DFT results

Within DFT-r2SCAN, Mg2BiN [#166] is found to have a mean Mg Bader volume of 5.8 Å^3, a mean Bi Bader volume of 37.0 Å^3 and a mean N Bader volume of 21.7 Å^3.

BaZn2Ga3 [P6/mmm] was studied in DFT-r2SCAN, where its mean Ba Bader volume equals 26.2 Å^3, its mean Zn Bader volume equals 17.0 Å^3 and its mean Ga Bader volume equals 21.2 Å^3.

Within r²SCAN+rVV10, La2GaBi4 [#115] is found to have a mean La Bader volume of 24.4 Å^3, a mean Ga Bader volume of 21.6 Å^3 and a mean Bi Bader volume of 36.6 Å^3.

Within r²SCAN+U, NdNiB5O10 [#14] is found to have a mean Nd Bader volume of 15.4 Å^3, a mean Ni Bader volume of 9.7 Å^3, a mean B Bader volume of 1.3 Å^3 and a mean O Bader volume of 12.4 Å^3.